{"formula": "PtAl2", "sg": "Fm-3m", "xc": "r2SCAN", "remark": "not checked against measurements", "area-normalized bulk ballistic conductance G_bal/A along [1-10] at 300 K [×10¹⁵ S/m²]": 0.890}
{"formula": "Ta2N (tantalum heminitride)", "sg": "P-3m1", "xc": "PBEsol + non-self-consistent spin-orbit coupling on rescaled r2SCAN geometries", "remark": "not checked against measurements", "area-normalized bulk ballistic conductance G_bal/A along [2-1-10] at 300 K [×10¹⁵ S/m²]": 0.655}